DFT results

pristine Ru(0001) compared to a-SiO₂ with a surface OH density of 4.1 per nm², initial uptake of bis(cyclopentadienyl)ruthenium after the inhibitor acetic acid (100 Pa; a layer with a one-molecule gap in each cell wherever it stays), under 10 Pa of precursor by transition-state theory on optB88-vdW//r2SCAN+rVV10 (no better than guessing on published processes) (remark: r2SCAN+rVV10 missed its lab check on sticking probabilities; first steps on ideal surfaces, not a film's selectivity; one patch of a glass that a learned potential made; the slab has a lower form; this approach missed its lab check on selectivity; uptake on Ru(0001) is rough) => log10[uptake rate on Ru(0001) / uptake rate on SiO₂] at 150 °C -11.4